First-principles data

We ran r2SCAN on the 121Sb Mössbauer effect in Au2Sb (space group No. 63) and found that its δ_IS (Sb, rel. to InSb) is -3.00 mm/s, its signed quadrupole coupling constant (QCC) of Sb is 4.38 mm/s, its main component V_zz of the EFG tensor at Sb is -10.0 ×10²¹ V/m² and its electric field gradient asymmetry η at the antimony nucleus is 0.03.